Relaxed structures from a DFT study of interstitial C at the coincidence interface of Si-terminated NiSi2(111) with N-terminated TiN(111)

They can include metastable forms and reference structures, such as a clean host or a free molecule. Learned potentials proposed many of the starting structures, and made any amorphous part.

A slab (CN48Ni36Si72Ti36), relaxed in r2SCAN with the first 45 atoms held:
193
Lattice="9.52 3.2978 0 -7.616 6.5957 0 0 0 37.05" pbc="T T F"
Ti 0.306 1.656 12.431
Ti 2.287 3.661 12.417
Ti -0.454 4.377 12.404
Ti -3.348 4.911 12.533
Ti 3.202 8.759 12.548
Ti -2.504 2.222 12.554
Ti 5.094 3.204 12.62
Ti 4.212 5.913 12.556
Ti 1.45 6.527 12.563
Ti -1.447 7.036 12.591
Ti -4.405 7.54 12.559
Ti 0.417 9.352 12.62
N 1.895 2.041 13.598
N -0.888 2.814 13.59
N 1.159 4.834 13.589
N 6.697 3.858 13.659
N -1.688 5.34 13.724
N 0.177 7.631 13.656
N -2.803 8.081 13.655
N 0.099 0.089 13.759
N -3.789 3.319 13.809
N 3.753 4.257 13.755
N -4.71 5.871 13.808
N 3.059 7.093 13.819
Si -4.98 4.329 14.694
Si 1.004 1.163 14.906
Si -1.187 4.036 14.895
Si 2.369 4.491 14.895
Si 6.536 4.207 15.338
Si 0.58 7.601 15.334
Si -3.011 7.752 15.336
Ni -3.132 3.182 15.876
Ni -4.908 6.486 15.88
Ni 2.627 6.594 15.879
Ni 0.74 3.223 16.095
Ni 8.427 3.162 16.114
Ni 4.562 3.312 16.117
Ni -1.251 6.493 16.138
Si -1.142 2.089 16.631
Si 2.664 2.154 16.641
Si 0.696 5.419 16.644
Si -3.08 5.336 16.718
Si 4.481 5.473 16.72
Si -1.163 8.72 16.693
Si 2.723 8.744 16.725
C -0.556 4.336 6.194
N -0.814 2.99 6.393
N 0.74 4.782 6.392
N -1.588 5.231 6.407
N 6.766 3.814 6.503
N 3.852 4.326 6.492
N -4.629 5.953 6.495
N -7.539 6.569 6.492
N 2.904 7.052 6.493
N -2.739 8.135 6.505
N 1.985 2.133 6.557
N -3.71 3.234 6.574
N 0.081 7.616 6.581
Ti -1.171 1.085 7.27
Ti 2.568 5.403 7.258
Ti -3.048 6.493 7.283
Ti -5.907 7.048 7.343
Ti 3.613 2.647 7.352
Ti 5.442 4.866 7.357
Ti 4.485 7.605 7.351
Ti 1.674 8.218 7.357
Ti -1.17 8.772 7.379
Ti 0.836 3.13 7.594
Ti -2.276 3.73 7.625
Ti -0.205 6.128 7.63
N 0.382 1.576 8.801
N 5.159 3.22 8.83
N 2.315 3.781 8.8
N -3.402 4.886 8.838
N -6.264 5.43 8.827
N 7.054 5.421 8.825
N 4.181 5.967 8.822
N 1.37 6.535 8.825
N -1.499 7.078 8.844
N -4.324 7.588 8.805
N 0.402 9.314 8.826
N -0.548 4.342 8.906
Ti 2.026 2.092 10.019
Ti 3.876 4.316 10.011
Ti -4.65 5.948 10.031
Ti -7.525 6.551 10.008
Ti 2.926 7.088 10.034
Ti -0.879 2.693 10.055
Ti 6.731 3.814 10.061
Ti 1.041 4.889 10.052
Ti -1.812 5.434 10.084
Ti 5.743 6.514 10.066
Ti 0.109 7.679 10.095
Ti -2.749 8.148 10.062
N 0.732 3.217 11.194
N 3.599 2.627 11.273
N -2.155 3.792 11.255
N 8.286 4.338 11.274
N 5.453 4.859 11.305
N 2.65 5.426 11.252
N -0.186 6.034 11.276
N -3.077 6.526 11.297
N -5.954 7.053 11.251
N 4.512 7.627 11.299
N 1.677 8.211 11.303
N -1.186 8.742 11.348
Si -3.106 3.208 18.186
Si -4.941 6.485 18.189
Si 2.65 6.561 18.19
Si 0.74 3.216 18.309
Si 8.411 3.228 18.323
Si 4.515 3.268 18.324
Si -1.186 6.472 18.339
Ni -1.204 2.137 19.041
Ni 2.652 2.069 19.033
Ni 0.774 5.443 19.035
Ni -1.166 8.726 19.018
Ni -3.086 5.375 19.092
Ni 4.521 5.462 19.086
Ni 2.685 8.724 19.101
Si 0.727 1.037 19.813
Si -1.148 4.324 19.808
Si 2.64 4.297 19.787
Si 6.43 4.332 19.805
Si -3.062 7.597 19.805
Si 0.748 7.629 19.798
Si -4.973 4.325 19.868
Si -1.18 2.132 21.379
Si 2.647 2.094 21.367
Si -3.077 5.405 21.401
Si 0.752 5.416 21.362
Si 4.544 5.442 21.391
Si -1.168 8.727 21.363
Si 2.648 8.725 21.408
Ni -1.142 4.33 22.139
Ni 2.649 4.283 22.102
Ni 6.438 4.33 22.135
Ni -3.052 7.611 22.128
Ni 0.718 7.616 22.12
Ni 0.718 1.042 22.153
Ni -4.976 4.333 22.2
Si -3.044 3.224 22.933
Si 4.568 3.218 22.925
Si 8.337 3.229 22.912
Si 2.625 6.495 22.865
Si -4.99 6.557 22.934
Si 0.733 3.223 22.962
Si -1.171 6.498 22.957
Si 2.661 4.289 24.45
Si -4.976 4.351 24.499
Si 6.519 4.362 24.542
Si -3.062 7.626 24.473
Si 0.704 7.58 24.454
Si 0.642 1.087 24.586
Si -1.147 4.264 24.559
Ni 2.614 6.475 25.126
Ni 8.322 3.132 25.175
Ni 4.577 3.216 25.217
Ni -3.081 3.263 25.203
Ni -4.97 6.59 25.216
Ni 0.797 3.279 25.266
Ni -1.194 6.505 25.269
Si 4.543 5.434 25.923
Si 2.649 8.687 25.86
Si 2.66 2.163 26.079
Si -3.113 5.435 26.064
Si 0.718 5.443 26.063
Si -1.181 8.714 26.058
Ni -1.128 2.055 26.56
Si -3.036 3.222 27.516
Si 8.341 3.173 27.511
Si 2.571 6.464 27.496
Si 0.663 3.207 27.619
Si 4.51 3.261 27.579
Si -5.044 6.608 27.602
Si -1.223 6.581 27.639
Ni 2.66 8.589 28.044
Ni 4.522 5.5 28.124
Ni 2.666 2.221 28.407
Ni -3.139 5.44 28.353
Ni 0.667 5.444 28.375
Ni -1.208 8.789 28.372
Ni 0.497 1.065 28.577
Si -1.353 2.136 29.007
Si -3.102 7.64 29.1
Si 0.769 7.727 29.135
Si -1.242 4.494 29.175
Si 2.649 4.454 29.159
Si 4.495 7.637 29.237
Si 6.105 4.31 29.373
Si 2.58 9.071 30.267
Si 1.613 1.56 30.453
Si 4.344 5.487 30.542

A slab (CN48Ni36Si72Ti36), relaxed in r2SCAN with the first 45 atoms held:
193
Lattice="9.52 3.2978 0 -7.616 6.5957 0 0 0 37.05" pbc="T T F"
Ti 0.306 1.656 12.431
Ti 2.287 3.661 12.417
Ti -0.454 4.377 12.404
Ti -3.348 4.911 12.533
Ti 3.202 8.759 12.548
Ti -2.504 2.222 12.554
Ti 5.094 3.204 12.62
Ti 4.212 5.913 12.556
Ti 1.45 6.527 12.563
Ti -1.447 7.036 12.591
Ti -4.405 7.54 12.559
Ti 0.417 9.352 12.62
N 1.895 2.041 13.598
N -0.888 2.814 13.59
N 1.159 4.834 13.589
N 6.697 3.858 13.659
N -1.688 5.34 13.724
N 0.177 7.631 13.656
N -2.803 8.081 13.655
N 0.099 0.089 13.759
N -3.789 3.319 13.809
N 3.753 4.257 13.755
N -4.71 5.871 13.808
N 3.059 7.093 13.819
Si -4.98 4.329 14.694
Si 1.004 1.163 14.906
Si -1.187 4.036 14.895
Si 2.369 4.491 14.895
Si 6.536 4.207 15.338
Si 0.58 7.601 15.334
Si -3.011 7.752 15.336
Ni -3.132 3.182 15.876
Ni -4.908 6.486 15.88
Ni 2.627 6.594 15.879
Ni 0.74 3.223 16.095
Ni 8.427 3.162 16.114
Ni 4.562 3.312 16.117
Ni -1.251 6.493 16.138
Si -1.142 2.089 16.631
Si 2.664 2.154 16.641
Si 0.696 5.419 16.644
Si -3.08 5.336 16.718
Si 4.481 5.473 16.72
Si -1.163 8.72 16.693
Si 2.723 8.744 16.725
N 1.996 2.124 6.501
N -0.874 2.677 6.5
N -3.728 3.229 6.519
N 6.744 3.774 6.528
N 3.9 4.328 6.516
N 1.041 4.886 6.5
N -1.82 5.434 6.512
N -4.672 5.974 6.518
N 2.944 7.082 6.52
N 0.085 7.636 6.526
N -2.762 8.175 6.526
N 1.986 9.821 6.516
Ti -1.184 1.028 7.331
Ti 3.579 2.681 7.33
Ti 0.721 3.23 7.297
Ti -2.134 3.782 7.318
Ti -4.991 4.329 7.335
Ti 5.485 4.878 7.342
Ti 2.627 5.426 7.323
Ti -0.233 5.98 7.326
Ti -3.09 6.533 7.337
Ti -5.947 7.078 7.322
Ti 1.67 8.173 7.342
Ti -1.183 8.726 7.362
N 0.393 1.575 8.839
N 2.318 3.772 8.839
N -0.547 4.34 8.835
N 5.162 3.218 8.886
N -3.403 4.881 8.879
N -6.265 5.43 8.883
N 7.048 5.429 8.867
N 4.211 5.973 8.883
N 1.366 6.543 8.866
N -1.489 7.083 8.881
N -4.349 7.61 8.866
N 0.394 9.285 8.886
Ti 1.992 2.111 9.978
Ti -0.881 2.685 9.973
Ti 3.898 4.327 10.013
Ti 1.054 4.89 9.973
Ti -1.818 5.434 9.998
Ti -4.673 5.966 10.036
Ti -7.534 6.525 10.014
Ti 5.785 6.53 10.035
Ti 2.951 7.086 10.043
Ti 6.732 3.783 10.066
Ti 0.102 7.642 10.062
Ti -2.767 8.159 10.06
N 0.719 3.228 11.178
N -2.138 3.797 11.239
N 2.64 5.42 11.249
N -5.958 7.066 11.249
N 3.586 2.629 11.268
N -4.992 4.328 11.297
N 8.289 4.347 11.269
N 5.463 4.866 11.301
N -0.192 6.013 11.258
N -3.068 6.52 11.29
N 1.669 8.198 11.3
N -1.183 8.73 11.346
Si -3.106 3.208 18.186
Si -4.943 6.49 18.188
Si 2.654 6.56 18.191
Si 0.739 3.218 18.308
Si 8.409 3.227 18.322
Si 4.515 3.267 18.325
Si -1.186 6.47 18.339
Ni -1.207 2.135 19.034
Ni 2.65 2.075 19.04
Ni 0.776 5.447 19.036
Ni -1.168 8.722 19.02
Ni -3.091 5.377 19.09
Ni 4.526 5.458 19.091
Ni 2.684 8.727 19.096
Si 0.724 1.039 19.812
Si -1.148 4.322 19.796
Si 2.641 4.303 19.796
Si 6.435 4.327 19.811
Si -3.065 7.597 19.809
Si 0.75 7.632 19.802
Si -4.977 4.322 19.862
Si -1.178 2.126 21.371
Si 2.647 2.101 21.373
Si -3.082 5.401 21.396
Si 0.756 5.417 21.363
Si 4.555 5.434 21.396
Si -1.163 8.718 21.367
Si 2.648 8.724 21.401
Ni -1.143 4.327 22.116
Ni 2.655 4.296 22.119
Ni 6.456 4.313 22.147
Ni -3.057 7.607 22.136
Ni 0.73 7.614 22.126
Ni 0.716 1.041 22.15
Ni -4.984 4.324 22.189
Si -3.045 3.219 22.906
Si 0.734 3.225 22.949
Si 4.574 3.219 22.923
Si 8.353 3.218 22.944
Si -4.998 6.545 22.918
Si -1.163 6.493 22.937
Si 2.629 6.503 22.902
Si -4.991 4.342 24.489
Si -1.146 4.251 24.53
Si 2.665 4.305 24.461
Si -3.061 7.623 24.466
Si 0.714 7.576 24.463
Si 0.641 1.078 24.582
Si 6.54 4.346 24.558
Ni 8.354 3.108 25.225
Ni 4.58 3.214 25.217
Ni -3.094 3.256 25.16
Ni 0.796 3.275 25.246
Ni -1.185 6.489 25.239
Ni 2.617 6.499 25.187
Ni -4.981 6.563 25.193
Si 4.553 5.433 25.939
Si 2.659 2.147 26.003
Si -3.094 5.408 26.009
Si -1.176 8.694 26.034
Si 2.667 8.688 26.002
Si 0.729 5.43 26.062
Ni -1.134 2.048 26.542
Si -3.02 3.201 27.456
Si -4.96 6.555 27.509
Si 0.643 3.182 27.61
Si 4.504 3.24 27.571
Si 8.372 3.183 27.555
Si -1.2 6.549 27.587
Si 2.603 6.478 27.552
Ni 4.547 5.485 28.144
Ni 2.647 2.183 28.287
Ni -3.077 5.393 28.284
Ni 2.732 8.619 28.251
Ni -1.219 8.751 28.335
Ni 0.683 5.423 28.359
Ni 0.441 1.105 28.724
Si -1.429 2.142 28.983
Si 2.67 4.405 29.107
Si -3.058 7.582 29.123
Si 0.693 7.639 29.078
Si -1.213 4.476 29.171
Si -4.771 4.198 29.381
Si 6.118 4.209 29.388
Si -5.342 7.316 30.047
C -5.828 5.504 30.117
Si 1.924 9.266 30.405
Si 4.396 5.317 30.577

A slab (CN48Ni36Si72Ti36), relaxed in r2SCAN with the first 45 atoms held:
193
Lattice="9.52 3.2978 0 -7.616 6.5957 0 0 0 37.05" pbc="T T F"
Ti 0.306 1.656 12.431
Ti 2.287 3.661 12.417
Ti -0.454 4.377 12.404
Ti -3.348 4.911 12.533
Ti 3.202 8.759 12.548
Ti -2.504 2.222 12.554
Ti 5.094 3.204 12.62
Ti 4.212 5.913 12.556
Ti 1.45 6.527 12.563
Ti -1.447 7.036 12.591
Ti -4.405 7.54 12.559
Ti 0.417 9.352 12.62
N 1.895 2.041 13.598
N -0.888 2.814 13.59
N 1.159 4.834 13.589
N 6.697 3.858 13.659
N -1.688 5.34 13.724
N 0.177 7.631 13.656
N -2.803 8.081 13.655
N 0.099 0.089 13.759
N -3.789 3.319 13.809
N 3.753 4.257 13.755
N -4.71 5.871 13.808
N 3.059 7.093 13.819
Si -4.98 4.329 14.694
Si 1.004 1.163 14.906
Si -1.187 4.036 14.895
Si 2.369 4.491 14.895
Si 6.536 4.207 15.338
Si 0.58 7.601 15.334
Si -3.011 7.752 15.336
Ni -3.132 3.182 15.876
Ni -4.908 6.486 15.88
Ni 2.627 6.594 15.879
Ni 0.74 3.223 16.095
Ni 8.427 3.162 16.114
Ni 4.562 3.312 16.117
Ni -1.251 6.493 16.138
Si -1.142 2.089 16.631
Si 2.664 2.154 16.641
Si 0.696 5.419 16.644
Si -3.08 5.336 16.718
Si 4.481 5.473 16.72
Si -1.163 8.72 16.693
Si 2.723 8.744 16.725
N 1.996 2.124 6.501
N -0.874 2.677 6.5
N -3.728 3.229 6.519
N 6.744 3.774 6.528
N 3.9 4.328 6.516
N 1.041 4.886 6.5
N -1.82 5.434 6.512
N -4.672 5.974 6.518
N 2.944 7.082 6.52
N 0.085 7.636 6.527
N -2.762 8.175 6.526
N 1.986 9.821 6.516
Ti -1.184 1.028 7.331
Ti 3.579 2.681 7.33
Ti 0.72 3.23 7.297
Ti -2.134 3.782 7.318
Ti -4.991 4.329 7.335
Ti 5.485 4.878 7.342
Ti 2.627 5.426 7.322
Ti -0.233 5.98 7.326
Ti -3.09 6.533 7.337
Ti -5.947 7.078 7.322
Ti 1.67 8.173 7.342
Ti -1.183 8.726 7.362
N 0.393 1.575 8.839
N 2.318 3.772 8.839
N -0.547 4.34 8.835
N 5.162 3.218 8.886
N -3.403 4.881 8.879
N -6.265 5.429 8.883
N 7.048 5.429 8.867
N 4.211 5.973 8.883
N 1.366 6.543 8.866
N -1.489 7.083 8.881
N -4.349 7.61 8.865
N 0.394 9.285 8.886
Ti 1.992 2.112 9.978
Ti -0.881 2.685 9.973
Ti 3.898 4.327 10.013
Ti 1.054 4.89 9.973
Ti -1.818 5.434 9.998
Ti -4.673 5.966 10.036
Ti -7.534 6.525 10.014
Ti 5.786 6.53 10.035
Ti 2.951 7.086 10.043
Ti 6.732 3.783 10.067
Ti 0.102 7.642 10.062
Ti -2.767 8.159 10.06
N 0.719 3.228 11.178
N -2.138 3.797 11.239
N 2.64 5.42 11.249
N -5.958 7.066 11.249
N 3.586 2.629 11.268
N -4.992 4.328 11.297
N 8.289 4.347 11.269
N 5.463 4.866 11.301
N -0.192 6.013 11.259
N -3.068 6.52 11.29
N 1.669 8.198 11.3
N -1.183 8.73 11.346
Si -3.105 3.206 18.186
Si -4.945 6.487 18.19
Si 2.654 6.557 18.192
Si 0.742 3.217 18.309
Si 8.409 3.224 18.323
Si 4.515 3.264 18.325
Si -1.187 6.468 18.339
Ni -1.202 2.135 19.034
Ni 2.65 2.072 19.042
Ni 0.775 5.444 19.036
Ni -1.169 8.719 19.021
Ni -3.092 5.374 19.085
Ni 4.527 5.455 19.088
Ni 2.683 8.721 19.097
Si 0.726 1.033 19.812
Si -1.15 4.322 19.795
Si 2.642 4.301 19.793
Si 6.438 4.325 19.806
Si -3.065 7.592 19.807
Si 0.749 7.628 19.805
Si -4.976 4.319 19.863
Si -1.172 2.127 21.372
Si 2.645 2.095 21.377
Si -3.086 5.399 21.393
Si 0.754 5.415 21.365
Si 4.557 5.431 21.394
Si -1.166 8.716 21.368
Si 2.646 8.716 21.404
Ni 0.718 1.029 22.15
Ni -1.149 4.33 22.115
Ni 2.656 4.295 22.114
Ni 6.464 4.316 22.136
Ni -3.061 7.6 22.133
Ni 0.724 7.611 22.131
Ni -4.982 4.319 22.19
Si -3.045 3.216 22.917
Si 0.728 3.221 22.928
Si 4.581 3.215 22.907
Si -4.998 6.538 22.932
Si 2.627 6.502 22.901
Si 8.351 3.216 22.952
Si -1.171 6.493 22.952
Si -4.99 4.343 24.495
Si -1.156 4.258 24.531
Si 2.671 4.304 24.456
Si 6.548 4.35 24.547
Si -3.069 7.611 24.471
Si 0.706 7.577 24.472
Si 0.638 1.072 24.588
Ni 8.345 3.11 25.236
Ni 4.601 3.208 25.187
Ni -3.093 3.257 25.177
Ni 0.787 3.278 25.205
Ni 2.617 6.5 25.183
Ni -4.988 6.558 25.212
Ni -1.201 6.494 25.263
Si 4.552 5.417 25.918
Si 2.662 2.162 25.981
Si -3.119 5.418 26.048
Si 0.719 5.426 26.035
Si 2.66 8.692 26.012
Si -1.173 8.697 26.073
Ni -1.125 2.062 26.535
Si -3.034 3.193 27.488
Si 4.545 3.228 27.543
Si 2.587 6.486 27.539
Si 0.672 3.203 27.567
Si 8.361 3.189 27.578
Si -1.239 6.548 27.627
Si -4.993 6.602 27.578
Ni 4.532 5.443 28.121
Ni 2.675 2.242 28.23
Ni -3.137 5.394 28.342
Ni 0.662 5.407 28.32
Ni 2.727 8.629 28.274
Ni -1.205 8.739 28.39
Ni 0.521 1.12 28.624
Si -1.373 2.119 28.965
Si 2.632 4.402 29.091
Si -3.162 7.598 29.147
Si 0.733 7.597 29.096
Si -1.226 4.468 29.159
Si 4.594 7.49 29.218
Si 6.126 4.232 29.369
C -6.465 6.557 30.017
Si 2.258 1.38 30.444
Si 4.34 5.371 30.548
Si 2.523 8.239 30.657
